{"formula": "Y5PtZn4", "sg": "P4/mmm", "case": "(110) surface, 10.0 Å film", "xc": "r2SCAN meta-GGA", "⟨d_NN⟩ [angstrom]": 2.958, "slab thickness d between the centres of the outermost atoms [angstrom]": 7.562, "closest atom–atom distance [angstrom]": 2.836}
{"formula": "AuCuZn2", "sg": "Pmmn", "case": "(100) surface, 4.4 Å film", "xc": "r2SCAN meta-GGA", "⟨d_NN⟩ [angstrom]": 2.659, "slab thickness d between the centres of the outermost atoms [angstrom]": 2.437, "closest atom–atom distance [angstrom]": 2.647}
{"formula": "In3 Pd2 Sc3", "sg": "P-62m", "case": "(10-10) surface, 6.4 Å thick layer", "xc": "r2SCAN meta-GGA", "⟨d_NN⟩ [angstrom]": 2.746, "slab thickness d between the centres of the outermost atoms [angstrom]": 4.960, "closest atom–atom distance [angstrom]": 2.699}
{"formula": "cubic ZrAl3", "case": "(1 1 1) surface, 7.1 Å thick layer", "xc": "DFT (PBEsol)", "⟨d_NN⟩ [angstrom]": 2.829, "slab thickness d between the centres of the outermost atoms [angstrom]": 5.077, "closest atom–atom distance [angstrom]": 2.777}